Relaxed structures from a DFT study of these cases:
- a 2-atom Mg cluster on Si(100)-(2×1), with one H on each dimer atom
- a single Mg adatom on Si(100)-(2×1), with one H on each dimer atom
- a 3-atom Mg cluster on Si(100)-(2×1), with one H on each dimer atom
- a 4-atom Mg cluster on Si(100)-(2×1), with one H on each dimer atom
- a 5-atom Mg cluster on Si(100)-(2×1), with one H on each dimer atom
- a 6-atom Mg cluster on Si(100)-(2×1), with one H on each dimer atom

They can include metastable forms and reference structures, such as a clean host or a free molecule. Learned potentials proposed many of the starting structures, and made any amorphous part.

A slab (H24Mg2Si56), relaxed in PBEsol with the first 32 atoms held:
82
Lattice="10.8715 0 0 0 10.8715 0 0 0 28.8" pbc="T T F"
H 0.804 0.807 2.006
H 6.238 0.805 2
H 1.911 1.913 2.006
H 7.349 1.916 2
H 3.522 3.525 2.006
H 8.956 3.523 2
H 4.629 4.631 2.006
H 10.066 4.633 2
H 0.802 6.241 2
H 6.24 6.243 2.006
H 7.347 7.349 2.006
H 1.913 7.351 2
H 3.52 8.959 2
H 8.958 8.961 2.006
H 4.631 10.069 2
H 10.064 10.067 2.006
Si -0.001 0.001 2.928
Si 5.434 0.001 2.928
Si 2.716 2.719 2.928
Si 8.152 2.719 2.928
Si -0.001 5.437 2.928
Si 5.434 5.437 2.928
Si 2.716 8.155 2.928
Si 8.152 8.155 2.928
Si 4.076 1.36 4.287
Si 9.511 1.36 4.287
Si 1.358 4.078 4.287
Si 6.793 4.078 4.287
Si 4.076 6.796 4.287
Si 9.511 6.796 4.287
Si 1.358 9.514 4.287
Si 6.793 9.514 4.287
Si 8.129 0.025 5.643
Si 5.457 2.698 5.643
Si 10.847 2.742 5.642
Si 8.173 5.414 5.643
Si 2.698 5.456 5.637
Si 0.02 8.134 5.636
Si 5.416 8.174 5.638
Si 2.737 10.852 5.637
Si 1.355 1.355 6.916
Si 4.08 4.083 6.921
Si 6.788 6.792 6.922
Si 9.516 9.517 6.916
Si 6.792 1.361 7.079
Si 9.51 4.079 7.079
Si 1.361 6.797 7.059
Si 4.074 9.511 7.059
Si 2.718 2.715 8.225
Si 8.157 8.153 8.225
Si 0.01 10.861 8.241
Si 5.419 5.453 8.253
Si 8.149 2.722 8.476
Si 0.006 5.446 8.461
Si 2.72 8.152 8.453
Si 5.426 10.866 8.462
Si 9.587 1.285 9.706
Si 4.004 1.431 9.709
Si 1.431 4.005 9.699
Si 6.716 4.155 9.715
Si 9.441 6.867 9.709
Si 6.867 9.441 9.699
Si 4.12 6.751 9.775
Si 1.311 9.56 9.751
Si 2.2 0.529 10.924
Si 0.501 2.224 10.918
Si 4.928 3.216 10.927
Si 3.226 4.899 10.928
Si 7.655 5.943 10.927
Si 5.972 7.645 10.928
Si 10.342 8.671 10.924
Si 8.647 10.37 10.918
Mg 2.692 8.18 11.975
H 2.574 0.139 12.34
H 0.136 2.595 12.331
H 5.288 2.854 12.344
H 8.018 5.583 12.344
H 10.733 8.298 12.34
H 8.276 10.736 12.331
H 2.848 5.243 12.36
H 5.628 8.023 12.36
Mg 4.237 6.634 14.164

A slab (H24Mg2Si56), relaxed in rev-vdW-DF2 with the first 32 atoms held:
82
Lattice="10.8715 0 0 0 10.8715 0 0 0 28.8" pbc="T T F"
H 0.804 0.807 2.006
H 6.238 0.805 2
H 1.911 1.913 2.006
H 7.349 1.916 2
H 3.522 3.525 2.006
H 8.956 3.523 2
H 4.629 4.631 2.006
H 10.066 4.633 2
H 0.802 6.241 2
H 6.24 6.243 2.006
H 7.347 7.349 2.006
H 1.913 7.351 2
H 3.52 8.959 2
H 8.958 8.961 2.006
H 4.631 10.069 2
H 10.064 10.067 2.006
Si -0.001 0.001 2.928
Si 5.434 0.001 2.928
Si 2.716 2.719 2.928
Si 8.152 2.719 2.928
Si -0.001 5.437 2.928
Si 5.434 5.437 2.928
Si 2.716 8.155 2.928
Si 8.152 8.155 2.928
Si 4.076 1.36 4.287
Si 9.511 1.36 4.287
Si 1.358 4.078 4.287
Si 6.793 4.078 4.287
Si 4.076 6.796 4.287
Si 9.511 6.796 4.287
Si 1.358 9.514 4.287
Si 6.793 9.514 4.287
Si 8.132 0.021 5.656
Si 5.455 2.7 5.655
Si 10.85 2.739 5.656
Si 8.172 5.416 5.655
Si 2.698 5.457 5.652
Si 0.02 8.136 5.651
Si 5.415 8.173 5.652
Si 2.736 10.851 5.651
Si 1.353 1.352 6.945
Si 4.08 4.085 6.947
Si 6.787 6.792 6.947
Si 9.52 9.518 6.945
Si 6.79 1.357 7.098
Si 9.514 4.082 7.098
Si 1.366 6.804 7.086
Si 4.067 9.505 7.087
Si 2.717 2.716 8.259
Si 5.416 5.456 8.29
Si 8.156 8.154 8.259
Si 0.017 10.854 8.288
Si 8.151 2.721 8.499
Si 0.011 5.451 8.493
Si 2.718 8.154 8.512
Si 5.42 10.861 8.493
Si 9.582 1.289 9.749
Si 1.433 4.011 9.745
Si 6.861 9.439 9.745
Si 4 1.425 9.754
Si 6.721 4.15 9.754
Si 4.124 6.747 9.838
Si 9.446 6.872 9.754
Si 1.311 9.561 9.834
Si 2.193 0.547 10.997
Si 0.481 2.247 10.98
Si 4.947 3.195 10.983
Si 3.234 4.887 10.993
Si 7.676 5.924 10.983
Si 5.984 7.637 10.993
Si 10.325 8.679 10.997
Si 8.624 10.391 10.98
Mg 2.703 8.169 12.166
H 2.578 0.194 12.415
H 0.103 2.634 12.385
H 5.32 2.819 12.393
H 2.85 5.213 12.419
H 8.053 5.553 12.393
H 5.659 8.021 12.419
H 10.678 8.294 12.415
H 8.238 10.769 12.384
Mg 4.072 6.798 14.678

A slab (H24Mg3Si56), relaxed in r2SCAN+rVV10 with the first 32 atoms held:
83
Lattice="10.8715 0 0 0 10.8715 0 0 0 28.8" pbc="T T F"
H 0.804 0.807 2.006
H 6.238 0.805 2
H 1.911 1.913 2.006
H 7.349 1.916 2
H 3.522 3.525 2.006
H 8.956 3.523 2
H 4.629 4.631 2.006
H 10.066 4.633 2
H 0.802 6.241 2
H 6.24 6.243 2.006
H 7.347 7.349 2.006
H 1.913 7.351 2
H 3.52 8.959 2
H 8.958 8.961 2.006
H 4.631 10.069 2
H 10.064 10.067 2.006
Si -0.001 0.001 2.928
Si 5.434 0.001 2.928
Si 2.716 2.719 2.928
Si 8.152 2.719 2.928
Si -0.001 5.437 2.928
Si 5.434 5.437 2.928
Si 2.716 8.155 2.928
Si 8.152 8.155 2.928
Si 4.076 1.36 4.287
Si 9.511 1.36 4.287
Si 1.358 4.078 4.287
Si 6.793 4.078 4.287
Si 4.076 6.796 4.287
Si 9.511 6.796 4.287
Si 1.358 9.514 4.287
Si 6.793 9.514 4.287
Si 8.134 0.019 5.645
Si 5.452 2.702 5.645
Si 10.849 2.736 5.644
Si 8.169 5.414 5.642
Si 0.018 8.135 5.65
Si 5.417 8.176 5.644
Si 2.74 10.856 5.642
Si 2.697 5.457 5.651
Si 1.361 1.361 6.924
Si 4.076 4.077 6.937
Si 6.793 6.793 6.923
Si 9.511 9.514 6.935
Si 6.793 1.361 7.065
Si 9.497 4.065 7.07
Si 1.357 6.797 7.084
Si 4.089 9.528 7.07
Si 0.007 0.006 8.248
Si 8.149 8.147 8.249
Si 2.714 2.716 8.255
Si 5.437 5.441 8.254
Si 5.447 0.017 8.487
Si 8.137 2.706 8.486
Si 10.851 5.422 8.462
Si 2.731 8.174 8.462
Si 1.406 4.01 9.709
Si 4.144 6.748 9.709
Si 9.44 6.848 9.713
Si 1.305 9.586 9.712
Si 9.565 1.291 9.767
Si 4.026 1.429 9.781
Si 6.724 4.128 9.779
Si 6.863 9.46 9.767
Si 3.157 4.996 10.917
Si 10.415 8.61 10.919
Si 8.71 10.316 10.949
Si 2.208 0.504 10.961
Si 0.505 2.22 10.958
Si 4.861 3.293 10.96
Si 7.65 5.946 10.96
Si 5.934 7.649 10.958
Mg 5.687 0.24 12.029
Mg 7.92 2.488 12.024
H 2.783 5.371 12.315
H 10.786 8.24 12.32
H 2.565 0.13 12.369
H 0.141 2.596 12.364
H 5.144 3.014 12.411
H 8.023 5.586 12.368
H 5.559 8.013 12.364
H 8.437 10.586 12.413
Mg 7.1 1.074 14.639

A slab (H24Mg3Si56), relaxed in r2SCAN+rVV10 with the first 32 atoms held:
83
Lattice="10.8715 0 0 0 10.8715 0 0 0 28.8" pbc="T T F"
H 0.804 0.807 2.006
H 6.238 0.805 2
H 1.911 1.913 2.006
H 7.349 1.916 2
H 3.522 3.525 2.006
H 8.956 3.523 2
H 4.629 4.631 2.006
H 10.066 4.633 2
H 0.802 6.241 2
H 6.24 6.243 2.006
H 7.347 7.349 2.006
H 1.913 7.351 2
H 3.52 8.959 2
H 8.958 8.961 2.006
H 4.631 10.069 2
H 10.064 10.067 2.006
Si -0.001 0.001 2.928
Si 5.434 0.001 2.928
Si 2.716 2.719 2.928
Si 8.152 2.719 2.928
Si -0.001 5.437 2.928
Si 5.434 5.437 2.928
Si 2.716 8.155 2.928
Si 8.152 8.155 2.928
Si 4.076 1.36 4.287
Si 9.511 1.36 4.287
Si 1.358 4.078 4.287
Si 6.793 4.078 4.287
Si 4.076 6.796 4.287
Si 9.511 6.796 4.287
Si 1.358 9.514 4.287
Si 6.793 9.514 4.287
Si 8.134 0.013 5.643
Si 5.446 2.701 5.643
Si 10.858 2.737 5.643
Si 8.17 5.425 5.643
Si 2.701 5.457 5.644
Si 0.019 8.139 5.644
Si 5.414 8.171 5.644
Si 2.733 10.853 5.644
Si 1.363 1.362 6.939
Si 4.069 4.075 6.939
Si 6.795 6.802 6.939
Si 9.508 9.507 6.939
Si 6.771 1.338 7.054
Si 9.534 4.1 7.055
Si 1.376 6.814 7.062
Si 4.057 9.496 7.061
Si 0 -0.001 8.251
Si 2.717 2.718 8.278
Si 5.432 5.438 8.251
Si 8.151 8.155 8.279
Si 8.152 2.719 8.392
Si 0.032 5.471 8.453
Si 2.717 8.155 8.508
Si 5.401 10.84 8.452
Si 9.547 1.323 9.672
Si 6.756 4.114 9.672
Si 4.001 1.371 9.78
Si 1.433 4.064 9.778
Si 4.16 6.712 9.811
Si 9.498 6.871 9.778
Si 6.804 9.44 9.78
Si 1.274 9.598 9.811
Si 0.398 2.3 10.926
Si 5.033 3.137 10.927
Si 7.733 5.837 10.926
Si 8.57 10.472 10.927
Si 2.078 0.615 10.97
Si 3.354 4.824 10.97
Si 6.048 7.516 10.97
Si 10.257 8.792 10.97
Mg 0.54 5.98 11.816
Mg 4.859 10.298 11.809
Mg 2.7 8.138 11.93
H 0.011 2.647 12.331
H 5.421 2.792 12.332
H 8.08 5.449 12.331
H 8.226 10.86 12.332
H 2.387 0.343 12.412
H 3.049 5.096 12.413
H 5.775 7.824 12.413
H 10.529 8.486 12.413

A slab (H24Mg3Si56), relaxed in r2SCAN+rVV10 with the first 32 atoms held:
83
Lattice="10.8715 0 0 0 10.8715 0 0 0 28.8" pbc="T T F"
H 0.804 0.807 2.006
H 6.238 0.805 2
H 1.911 1.913 2.006
H 7.349 1.916 2
H 3.522 3.525 2.006
H 8.956 3.523 2
H 4.629 4.631 2.006
H 10.066 4.633 2
H 0.802 6.241 2
H 6.24 6.243 2.006
H 7.347 7.349 2.006
H 1.913 7.351 2
H 3.52 8.959 2
H 8.958 8.961 2.006
H 4.631 10.069 2
H 10.064 10.067 2.006
Si -0.001 0.001 2.928
Si 5.434 0.001 2.928
Si 2.716 2.719 2.928
Si 8.152 2.719 2.928
Si -0.001 5.437 2.928
Si 5.434 5.437 2.928
Si 2.716 8.155 2.928
Si 8.152 8.155 2.928
Si 4.076 1.36 4.287
Si 9.511 1.36 4.287
Si 1.358 4.078 4.287
Si 6.793 4.078 4.287
Si 4.076 6.796 4.287
Si 9.511 6.796 4.287
Si 1.358 9.514 4.287
Si 6.793 9.514 4.287
Si 8.135 0.024 5.642
Si 5.457 2.702 5.642
Si 10.851 2.736 5.639
Si 8.169 5.418 5.639
Si 2.697 5.452 5.644
Si 0.014 8.136 5.644
Si 5.421 8.169 5.637
Si 2.731 10.86 5.637
Si 1.355 1.366 6.937
Si 4.08 4.08 6.935
Si 6.8 6.793 6.937
Si 9.513 9.519 6.935
Si 4.082 9.521 7.043
Si 6.818 1.384 7.067
Si 9.504 4.071 7.06
Si 1.339 6.777 7.069
Si 2.715 2.725 8.248
Si 8.158 8.153 8.248
Si 10.862 0.016 8.259
Si 5.449 5.429 8.259
Si 5.452 0.019 8.427
Si 2.714 8.152 8.416
Si 8.168 2.735 8.497
Si 10.846 5.413 8.474
Si 4.04 1.417 9.694
Si 4.127 6.76 9.685
Si 6.85 9.479 9.694
Si 1.322 9.565 9.685
Si 9.607 1.339 9.803
Si 1.386 3.987 9.77
Si 6.772 4.173 9.803
Si 9.42 6.824 9.77
Si 2.346 0.392 10.922
Si 0.662 2.076 10.939
Si 4.913 3.225 10.901
Si 3.21 4.97 10.887
Si 7.509 6.1 10.939
Si 5.825 7.785 10.923
Si 10.403 8.648 10.887
Si 8.659 10.351 10.901
Mg 7.383 1.949 11.671
Mg 9.441 4.008 11.826
Mg 0.631 6.069 11.758
H 5.262 2.853 12.329
H 2.817 5.36 12.304
H 5.42 8.188 12.304
H 10.793 8.255 12.304
H 8.287 10.7 12.329
H 2.749 10.858 12.304
H 0.297 2.446 12.358
H 7.879 5.735 12.358

A slab (H24Mg3Si56), relaxed in r2SCAN+rVV10 with the first 32 atoms held:
83
Lattice="10.8715 0 0 0 10.8715 0 0 0 28.8" pbc="T T F"
H 0.804 0.807 2.006
H 6.238 0.805 2
H 1.911 1.913 2.006
H 7.349 1.916 2
H 3.522 3.525 2.006
H 8.956 3.523 2
H 4.629 4.631 2.006
H 10.066 4.633 2
H 0.802 6.241 2
H 6.24 6.243 2.006
H 7.347 7.349 2.006
H 1.913 7.351 2
H 3.52 8.959 2
H 8.958 8.961 2.006
H 4.631 10.069 2
H 10.064 10.067 2.006
Si -0.001 0.001 2.928
Si 5.434 0.001 2.928
Si 2.716 2.719 2.928
Si 8.152 2.719 2.928
Si -0.001 5.437 2.928
Si 5.434 5.437 2.928
Si 2.716 8.155 2.928
Si 8.152 8.155 2.928
Si 4.076 1.36 4.287
Si 9.511 1.36 4.287
Si 1.358 4.078 4.287
Si 6.793 4.078 4.287
Si 4.076 6.796 4.287
Si 9.511 6.796 4.287
Si 1.358 9.514 4.287
Si 6.793 9.514 4.287
Si 8.134 0.023 5.641
Si 5.457 2.701 5.641
Si 10.851 2.739 5.643
Si 8.172 5.417 5.643
Si 2.695 5.455 5.641
Si 0.017 8.133 5.641
Si 5.415 8.174 5.648
Si 2.736 10.854 5.648
Si 1.355 1.363 6.933
Si 4.075 4.078 6.922
Si 6.796 6.793 6.932
Si 9.511 9.514 6.921
Si 6.809 1.376 7.07
Si 9.512 4.078 7.069
Si 1.342 6.78 7.071
Si 4.075 9.514 7.082
Si 10.861 0.003 8.245
Si 2.715 2.729 8.246
Si 5.437 5.427 8.245
Si 8.162 8.153 8.246
Si 5.452 0.019 8.457
Si 8.166 2.733 8.486
Si 10.857 5.423 8.488
Si 2.699 8.137 8.457
Si 4.022 1.435 9.704
Si 4.13 6.721 9.704
Si 6.869 9.461 9.704
Si 1.282 9.567 9.704
Si 9.587 1.308 9.776
Si 1.41 4.002 9.778
Si 6.741 4.154 9.775
Si 9.435 6.848 9.777
Si 2.275 0.443 10.916
Si 5.877 7.713 10.916
Si 0.578 2.139 10.959
Si 4.924 3.223 10.953
Si 3.228 4.933 10.954
Si 7.573 6.015 10.958
Si 10.366 8.665 10.954
Si 8.656 10.362 10.953
Mg 8.412 2.979 12.031
Mg 10.611 5.181 12.039
H 2.659 0.058 12.308
H 5.492 8.097 12.308
H 0.293 2.419 12.411
H 5.279 2.843 12.358
H 2.873 5.311 12.36
H 7.853 5.729 12.411
H 10.745 8.31 12.36
H 8.277 10.716 12.359
Mg 9.504 4.087 14.718

A slab (H24Mg3Si56), relaxed in r2SCAN+rVV10 with the first 32 atoms held:
83
Lattice="10.8715 0 0 0 10.8715 0 0 0 28.8" pbc="T T F"
H 0.804 0.807 2.006
H 6.238 0.805 2
H 1.911 1.913 2.006
H 7.349 1.916 2
H 3.522 3.525 2.006
H 8.956 3.523 2
H 4.629 4.631 2.006
H 10.066 4.633 2
H 0.802 6.241 2
H 6.24 6.243 2.006
H 7.347 7.349 2.006
H 1.913 7.351 2
H 3.52 8.959 2
H 8.958 8.961 2.006
H 4.631 10.069 2
H 10.064 10.067 2.006
Si -0.001 0.001 2.928
Si 5.434 0.001 2.928
Si 2.716 2.719 2.928
Si 8.152 2.719 2.928
Si -0.001 5.437 2.928
Si 5.434 5.437 2.928
Si 2.716 8.155 2.928
Si 8.152 8.155 2.928
Si 4.076 1.36 4.287
Si 9.511 1.36 4.287
Si 1.358 4.078 4.287
Si 6.793 4.078 4.287
Si 4.076 6.796 4.287
Si 9.511 6.796 4.287
Si 1.358 9.514 4.287
Si 6.793 9.514 4.287
Si 8.134 0.023 5.642
Si 5.458 2.701 5.641
Si 10.85 2.739 5.642
Si 8.171 5.418 5.643
Si 2.695 5.455 5.642
Si 0.016 8.132 5.64
Si 5.414 8.175 5.648
Si 2.736 10.853 5.647
Si 1.355 1.362 6.93
Si 4.078 4.079 6.922
Si 6.795 6.795 6.931
Si 9.511 9.511 6.922
Si 6.808 1.376 7.071
Si 9.511 4.079 7.068
Si 1.342 6.782 7.071
Si 4.075 9.515 7.082
Si 10.862 0 8.242
Si 2.718 2.727 8.241
Si 5.435 5.431 8.246
Si 8.159 8.153 8.247
Si 5.449 0.021 8.458
Si 8.165 2.734 8.486
Si 10.855 5.425 8.486
Si 2.697 8.14 8.458
Si 4.019 1.437 9.708
Si 4.126 6.723 9.703
Si 6.867 9.463 9.703
Si 1.281 9.57 9.708
Si 9.588 1.305 9.769
Si 1.413 4.001 9.767
Si 6.74 4.156 9.777
Si 9.434 6.848 9.779
Si 2.268 0.45 10.919
Si 5.869 7.72 10.915
Si 0.57 2.148 10.954
Si 4.923 3.225 10.954
Si 3.225 4.934 10.951
Si 7.565 6.024 10.958
Si 10.364 8.666 10.955
Si 8.655 10.364 10.952
Mg 8.405 2.979 11.998
Mg 10.613 5.172 12.004
H 2.648 0.07 12.314
H 5.486 8.103 12.308
H 0.298 2.428 12.412
H 5.281 2.851 12.361
H 2.868 5.312 12.356
H 7.847 5.739 12.407
H 10.74 8.309 12.361
H 8.276 10.72 12.357
Mg 9.747 3.824 14.632

A slab (H24Mg3Si56), relaxed in PBEsol with the first 32 atoms held:
83
Lattice="10.8715 0 0 0 10.8715 0 0 0 28.8" pbc="T T F"
H 0.804 0.807 2.006
H 6.238 0.805 2
H 1.911 1.913 2.006
H 7.349 1.916 2
H 3.522 3.525 2.006
H 8.956 3.523 2
H 4.629 4.631 2.006
H 10.066 4.633 2
H 0.802 6.241 2
H 6.24 6.243 2.006
H 7.347 7.349 2.006
H 1.913 7.351 2
H 3.52 8.959 2
H 8.958 8.961 2.006
H 4.631 10.069 2
H 10.064 10.067 2.006
Si -0.001 0.001 2.928
Si 5.434 0.001 2.928
Si 2.716 2.719 2.928
Si 8.152 2.719 2.928
Si -0.001 5.437 2.928
Si 5.434 5.437 2.928
Si 2.716 8.155 2.928
Si 8.152 8.155 2.928
Si 4.076 1.36 4.287
Si 9.511 1.36 4.287
Si 1.358 4.078 4.287
Si 6.793 4.078 4.287
Si 4.076 6.796 4.287
Si 9.511 6.796 4.287
Si 1.358 9.514 4.287
Si 6.793 9.514 4.287
Si 8.134 0.014 5.638
Si 5.447 2.7 5.639
Si 10.857 2.738 5.638
Si 8.171 5.424 5.639
Si 2.7 5.458 5.639
Si 0.019 8.139 5.639
Si 5.414 8.171 5.639
Si 2.733 10.852 5.639
Si 1.363 1.362 6.931
Si 4.069 4.076 6.931
Si 6.795 6.801 6.931
Si 9.509 9.508 6.931
Si 6.771 1.338 7.047
Si 9.533 4.1 7.048
Si 1.377 6.815 7.052
Si 4.056 9.495 7.052
Si 5.432 5.439 8.243
Si 0 10.87 8.243
Si 2.717 2.718 8.268
Si 8.151 8.156 8.269
Si 8.152 2.719 8.382
Si 0.033 5.471 8.44
Si 5.401 10.839 8.439
Si 2.717 8.155 8.497
Si 9.546 1.323 9.659
Si 6.756 4.113 9.659
Si 4.001 1.371 9.76
Si 1.432 4.065 9.758
Si 4.157 6.714 9.793
Si 9.498 6.871 9.758
Si 6.804 9.439 9.76
Si 1.276 9.595 9.793
Si 2.078 0.615 10.945
Si 0.403 2.297 10.904
Si 5.027 3.14 10.904
Si 3.353 4.823 10.946
Si 7.73 5.842 10.904
Si 6.048 7.517 10.946
Si 10.256 8.791 10.946
Si 8.574 10.466 10.904
Mg 0.539 5.978 11.793
Mg 4.86 10.3 11.785
Mg 2.7 8.138 11.918
H 0.024 2.651 12.322
H 5.407 2.789 12.323
H 8.084 5.463 12.322
H 8.223 10.846 12.323
H 2.392 0.324 12.399
H 3.042 5.114 12.399
H 5.757 7.83 12.399
H 10.547 8.48 12.399

A slab (H24Mg3Si56), relaxed in rev-vdW-DF2 with the first 32 atoms held:
83
Lattice="10.8715 0 0 0 10.8715 0 0 0 28.8" pbc="T T F"
H 0.804 0.807 2.006
H 6.238 0.805 2
H 1.911 1.913 2.006
H 7.349 1.916 2
H 3.522 3.525 2.006
H 8.956 3.523 2
H 4.629 4.631 2.006
H 10.066 4.633 2
H 0.802 6.241 2
H 6.24 6.243 2.006
H 7.347 7.349 2.006
H 1.913 7.351 2
H 3.52 8.959 2
H 8.958 8.961 2.006
H 4.631 10.069 2
H 10.064 10.067 2.006
Si -0.001 0.001 2.928
Si 5.434 0.001 2.928
Si 2.716 2.719 2.928
Si 8.152 2.719 2.928
Si -0.001 5.437 2.928
Si 5.434 5.437 2.928
Si 2.716 8.155 2.928
Si 8.152 8.155 2.928
Si 4.076 1.36 4.287
Si 9.511 1.36 4.287
Si 1.358 4.078 4.287
Si 6.793 4.078 4.287
Si 4.076 6.796 4.287
Si 9.511 6.796 4.287
Si 1.358 9.514 4.287
Si 6.793 9.514 4.287
Si 8.135 0.011 5.651
Si 5.445 2.702 5.651
Si 10.86 2.737 5.651
Si 8.17 5.426 5.651
Si 2.701 5.458 5.652
Si 0.019 8.139 5.652
Si 5.414 8.17 5.652
Si 2.732 10.852 5.652
Si 1.364 1.361 6.956
Si 4.068 4.076 6.957
Si 6.795 6.803 6.957
Si 9.51 9.507 6.957
Si 6.768 1.334 7.067
Si 9.537 4.103 7.068
Si 1.38 6.819 7.078
Si 4.053 9.491 7.077
Si 2.717 2.718 8.304
Si 5.425 5.447 8.281
Si 8.151 8.155 8.303
Si 0.008 10.863 8.281
Si 8.152 2.719 8.403
Si 0.037 5.475 8.481
Si 2.717 8.155 8.544
Si 5.397 10.835 8.48
Si 9.543 1.327 9.691
Si 6.76 4.11 9.691
Si 3.998 1.368 9.809
Si 1.435 4.068 9.808
Si 9.501 6.873 9.808
Si 6.801 9.437 9.809
Si 4.153 6.718 9.857
Si 1.28 9.591 9.857
Si 2.075 0.626 11.007
Si 0.387 2.309 10.96
Si 5.044 3.127 10.961
Si 3.357 4.812 11.007
Si 7.743 5.825 10.96
Si 6.059 7.513 11.007
Si 10.245 8.795 11.007
Si 8.561 10.483 10.961
Mg 0.516 5.955 11.948
Mg 4.888 10.326 11.94
Mg 2.703 8.14 12.072
H 8.211 0.008 12.372
H 10.863 2.661 12.372
H 5.441 2.777 12.372
H 8.095 5.43 12.372
H 2.398 0.338 12.456
H 3.036 5.101 12.456
H 5.771 7.836 12.456
H 10.534 8.474 12.456

A slab (H24Mg3Si56), relaxed in PBEsol with the first 32 atoms held:
83
Lattice="10.8715 0 0 0 10.8715 0 0 0 28.8" pbc="T T F"
H 0.804 0.807 2.006
H 6.238 0.805 2
H 1.911 1.913 2.006
H 7.349 1.916 2
H 3.522 3.525 2.006
H 8.956 3.523 2
H 4.629 4.631 2.006
H 10.066 4.633 2
H 0.802 6.241 2
H 6.24 6.243 2.006
H 7.347 7.349 2.006
H 1.913 7.351 2
H 3.52 8.959 2
H 8.958 8.961 2.006
H 4.631 10.069 2
H 10.064 10.067 2.006
Si -0.001 0.001 2.928
Si 5.434 0.001 2.928
Si 2.716 2.719 2.928
Si 8.152 2.719 2.928
Si -0.001 5.437 2.928
Si 5.434 5.437 2.928
Si 2.716 8.155 2.928
Si 8.152 8.155 2.928
Si 4.076 1.36 4.287
Si 9.511 1.36 4.287
Si 1.358 4.078 4.287
Si 6.793 4.078 4.287
Si 4.076 6.796 4.287
Si 9.511 6.796 4.287
Si 1.358 9.514 4.287
Si 6.793 9.514 4.287
Si 8.133 0.024 5.638
Si 5.457 2.7 5.638
Si 10.851 2.738 5.639
Si 8.171 5.418 5.639
Si 2.694 5.457 5.638
Si 0.018 8.133 5.637
Si 5.412 8.177 5.645
Si 2.739 10.851 5.645
Si 1.358 1.36 6.925
Si 4.075 4.078 6.915
Si 6.793 6.796 6.925
Si 9.511 9.514 6.915
Si 6.806 1.372 7.066
Si 9.511 4.078 7.059
Si 1.345 6.784 7.065
Si 4.075 9.514 7.08
Si 10.864 0.001 8.237
Si 2.717 2.725 8.237
Si 5.434 5.431 8.237
Si 8.158 8.156 8.237
Si 5.449 0.016 8.454
Si 8.164 2.731 8.469
Si 10.858 5.425 8.469
Si 2.701 8.14 8.454
Si 4.02 1.435 9.699
Si 4.13 6.721 9.699
Si 9.438 6.849 9.75
Si 6.868 9.459 9.699
Si 1.282 9.569 9.7
Si 9.584 1.307 9.75
Si 1.411 4.005 9.75
Si 6.74 4.151 9.75
Si 2.26 0.458 10.906
Si 0.566 2.152 10.933
Si 4.927 3.228 10.933
Si 3.224 4.928 10.933
Si 7.585 6.005 10.932
Si 5.891 7.698 10.906
Si 10.361 8.663 10.933
Si 8.661 10.365 10.933
Mg 8.398 2.965 11.95
Mg 10.626 5.194 11.95
H 2.634 0.084 12.316
H 5.303 2.856 12.35
H 2.848 5.3 12.35
H 5.516 8.073 12.315
H 10.733 8.286 12.35
H 8.288 10.741 12.35
H 0.251 2.467 12.392
H 7.899 5.691 12.392
Mg 9.504 4.088 14.599

A slab (H24Mg3Si56), relaxed in rev-vdW-DF2 with the first 32 atoms held:
83
Lattice="10.8715 0 0 0 10.8715 0 0 0 28.8" pbc="T T F"
H 0.804 0.807 2.006
H 6.238 0.805 2
H 1.911 1.913 2.006
H 7.349 1.916 2
H 3.522 3.525 2.006
H 8.956 3.523 2
H 4.629 4.631 2.006
H 10.066 4.633 2
H 0.802 6.241 2
H 6.24 6.243 2.006
H 7.347 7.349 2.006
H 1.913 7.351 2
H 3.52 8.959 2
H 8.958 8.961 2.006
H 4.631 10.069 2
H 10.064 10.067 2.006
Si -0.001 0.001 2.928
Si 5.434 0.001 2.928
Si 2.716 2.719 2.928
Si 8.152 2.719 2.928
Si -0.001 5.437 2.928
Si 5.434 5.437 2.928
Si 2.716 8.155 2.928
Si 8.152 8.155 2.928
Si 4.076 1.36 4.287
Si 9.511 1.36 4.287
Si 1.358 4.078 4.287
Si 6.793 4.078 4.287
Si 4.076 6.796 4.287
Si 9.511 6.796 4.287
Si 1.358 9.514 4.287
Si 6.793 9.514 4.287
Si 8.135 0.023 5.651
Si 5.456 2.702 5.652
Si 10.851 2.738 5.653
Si 8.171 5.418 5.653
Si 2.695 5.454 5.651
Si 0.016 8.133 5.651
Si 5.416 8.174 5.658
Si 2.736 10.854 5.657
Si 4.075 4.078 6.943
Si 9.511 9.514 6.943
Si 1.356 1.362 6.952
Si 6.795 6.794 6.952
Si 6.811 1.378 7.088
Si 9.511 4.078 7.087
Si 1.34 6.778 7.088
Si 4.075 9.514 7.097
Si 10.859 0.006 8.276
Si 2.712 2.731 8.276
Si 5.439 5.426 8.276
Si 8.164 8.15 8.276
Si 5.453 0.02 8.478
Si 8.168 2.734 8.516
Si 10.855 5.422 8.516
Si 2.698 8.136 8.479
Si 4.026 1.433 9.738
Si 4.125 6.723 9.738
Si 6.867 9.464 9.738
Si 1.284 9.563 9.738
Si 9.587 1.31 9.814
Si 1.408 4.003 9.813
Si 6.743 4.154 9.814
Si 9.436 6.846 9.814
Si 2.284 0.434 10.961
Si 0.585 2.133 11.001
Si 4.927 3.221 10.996
Si 3.225 4.935 10.996
Si 7.567 6.023 11.001
Si 5.867 7.722 10.961
Si 10.368 8.663 10.996
Si 8.655 10.365 10.996
Mg 8.384 2.95 12.152
Mg 10.643 5.208 12.153
H 2.675 0.044 12.362
H 5.29 2.836 12.409
H 2.862 5.32 12.409
H 5.477 8.112 12.362
H 10.754 8.301 12.409
H 8.269 10.728 12.41
H 0.285 2.433 12.456
H 7.868 5.723 12.456
Mg 9.501 4.088 14.872
